First-principles data

TiNbV (P4/nmm, tetragonal), (110) face, film thickness 4.5 Å; HSE06 hybrid DFT; WF: 4.40 eV
Y4CTe2 (C2/m, monoclinic), (110) face, film thickness 10.9 Å; BEEF-vdW; WF: 2.87 eV
BaMgAg (Pnma, orthorhombic), (001) face, film thickness 4.5 Å; rev-vdW-DF2; WF: 2.38 eV
WMoCr, thin film exposing the (100) face, ca. 9 Å thick, in the ordered crystal's own setting, outermost Cr sites occupied by V; HSE06 hybrid DFT; WF: 3.94 eV
CePdIn4 (Cmcm, orthorhombic), (110) face, film thickness 4.4 Å; BEEF-vdW; WF: 3.95 eV
ZrAgZn2 (Fm-3m, cubic), (110) face, film thickness 4.5 Å; r²SCAN+SOC; WF: 4.10 eV
NbCo3 (Pmmn, orthorhombic), (100) face, film thickness 8.2 Å; DFT (PBEsol); WF: 4.83 eV
ZrMo2SiC4 (P3m1, trigonal), (11-20) face, film thickness 3.4 Å; AM05; WF: 3.40 eV